amorphous InGaO_x (In/Ga = 3/1), nearest metal to an H on metal at an O vacancy holding two H (charge +2) by LAK on r2SCAN geometries (remark: such values missed their lab check; a learned potential made the glass; some sites include a lasting rearrangement of the glass) → average absolute value of e²qQ/h (C_Q) for ⁷¹Ga at 5 such sites occupied by gallium 16.5 MHz, ⁷¹Ga QCC magnitude (C_Q), min. of 5 sites where the metal is Ga 11.4 MHz, upper end of the range of unsigned ⁷¹Ga quadrupole couplings C_Q at 5 such gallium sites 19.7 MHz, 1σ width of the distribution of ⁷¹Ga quadrupolar coupling magnitudes C_Q over 5 sites where that atom is gallium 3.2 MHz
a-InGaZnO (In:Ga:Zn = 3:2:1), In atom (with a share of the trapped electrons; neighbours O at 2.15, 2.18 and 2.33 Å; nearest metal In at 3.02 Å; 4.11 Å from the defect) at an O vacancy holding one H (charge -1; as H on metal; the missing O was bonded to 1 In, 1 Ga and 2 Zn; nearest metals Ga at 1.8 Å, Zn at 2.1 Å, In at 2.4 Å, Zn at 2.7 Å and Ga at 3.2 Å) by LAK ΔSCF on r2SCAN geometries (remark: not checked against measurements; a learned potential made the glass; it may ionize in a larger cell; metals trap two of the electrons, and in HSE06 such forms are almost never as stable as charge +1; without the cell's charged background, about 0.2 eV higher per unit of positive charge) → In 3d core-level binding energy shift relative to the In average in the defect-free film -0.74 eV
a-InGaZnO (In:Ga:Zn = 1:2:1), nearest metal to an H on metal at an O vacancy holding one H (charge -1; with two electrons trapped on metals) by LAK ΔSCF on r2SCAN geometries (remark: not checked against measurements; a learned potential made the glass; some sites may ionize in a larger cell; most sites are probably less stable than at charge +1) → 1-sigma scatter of the In 3d core-electron binding energy shift (ΔCEBE) across 4 sites where the atom concerned is indium 0.10 eV
monoclinic ZrO$_{2}$, arsenic on the zirconium site (AsZr), μ$_{tot}$(q = +1) = 0 μB, μ$_{tot}$(q = 0) = 1 μB by HSE06 + one-dimensional multiphonon theory (remark: one charge is never the lowest (negative U); one vibration describes it poorly; from an extrapolated curve; other routes probably dominate; near or past the s-wave limit, so it only shows fast capture; such values missed their lab check badly, and real capture can be far faster) → direct multiphonon electron capture cross-section at 300 K, charge state +1 7e-15 cm², direct multiphonon electron capture cross-section at 150 K, charge state +1 1.2e-14 cm², direct multiphonon electron capture cross-section at 450 K, charge state +1 5.5e-15 cm², direct multiphonon rate coefficient for electron capture at T = 300 K into the defect with initial charge q = +1 4.7e-08 cm³/s, thermal activation energy of σ$_{n}$ near 300 K, electron capture at q = +1 -0.02 eV
a shorted capacitor of polar (Pca21) Hf0.5Zr0.5O2 (001) between N-ended ZrN(111) electrodes, 8 cation planes thick, ordered alloy, rock-salt ZrN strained to fit the film, abrupt single-domain model, polarization counted from cubic fluorite by RPBE on r2SCAN+rVV10 geometries (remark: the same calculation in r2SCAN+rVV10 missed its lab check; the electrode is strained by up to 6.7%; an electrode reconstructed; includes any change in the interface's bonding) → Δφ$_{Bn}$ on switching P from pointing toward the electrode to pointing away from it -0.50 eV
bare cubic TaN(100), distorted, surface Ta atom (bonded to 5 N, and to C of the adsorbate; 2.6 Å below the adsorbate-free surface's top heavy atom) beside reacted CF2 (split into C (on N and Ta) and 2 × F (on Ta)), coverage 0.65 per nm² by r2SCAN+rVV10 (remark: the thin slab distorts; the surface is metastable, as it has a lower form; other products may be lower) → smallest bonded Ta–N distance 2.18 Å, maximum Ta–N bond length 2.33 Å, Ta(surface)-C(adsorbate) bond distance 2.77 Å
4H-SiC, gallium-chlorine pair (GaSi–ClC), 4H polytype, q = +1, S = 1/2, C(h)–Si(h) pair, ≈Cs point group by HSE06 → sum of C atomic spin populations 0.28 electrons, sum of Cl atomic spin populations 0.02 electrons, sum of Ga atomic spin populations 0.00 electrons, sum of Si atomic spin populations 0.69 electrons
gas-phase abstraction step [Cu(dmap)2] + OH → [Cu(CH$_{3}$N(CH$_{3}$)CHCH(CH$_{3}$)O)(dmap)] + H$_{2}$O, dmap: 1-dimethylamino-2-propoxide by PBE0-D3(BJ)//ωB97X-D3(BJ) (remark: the same calculation in ωB97M-V missed its lab check on transition metals' reaction enthalpies) → reaction enthalpy ΔH$_{r}$ (298 K) -139.9 kJ mol⁻¹
a-InGaZnO (In:Ga:Zn = 1:1:2), O atom (bonded to 1 Ga and 3 Zn; 3.01 Å from the defect) at an O vacancy (charge +2; the missing O was bonded to 1 Ga and 3 Zn; nearest metals Zn at 2.2 Å, Zn at 2.3 Å, Zn at 2.3 Å, Ga at 2.7 Å and Zn at 3.2 Å) by r2SCAN (remark: such values missed their lab check; a learned potential made the glass) → ¹⁷O QCC (C_Q) 2.26 MHz, EFG tensor asymmetry 0.77
polar o-phase (Pca21) Hf$_{0.5}$Zr$_{0.5}$O$_{2}$ (101) film with 8 layers of metal ions and vacuum on both sides, polar along c, Hf and Zr ordered in alternate layers, after adsorption of 3 HCl on each face of the 37 Å² cell by PBEsol on r2SCAN+rVV10 geometries (remark: not checked against measurements; it may have no barrier to the lower form; sensitive to the arrangement of H; only metastable) → electron potential energy in vacuum outside the positive polar surface minus that outside the negative one -0.44 eV
alpha-Al$_{2}$O$_{3}$, magnesium-carbon pair (MgAl–CAl), charge -1, spin 1/2, about C1 symmetry, nucleus: O with 1 C at 1.40 Å and 3 Al at 1.93 to 2.23 Å, 1.4 Å from the atom with the most spin by HSE06 → spin-up minus spin-down p occupation in the atom's PAW sphere 0.034 electrons
chromium impurity at the (11-21)[1-100] symmetric tilt boundary in hexagonal close-packed ruthenium, one solute per 0.84 nm² of boundary area by PBEsol (remark: only its sign in r2SCAN was checked against measurements) → ΔW$_{sep}$ per solute atom (Rice-Wang), solute at the most stable site of either fracture surface, negative for embrittlement 0.10 eV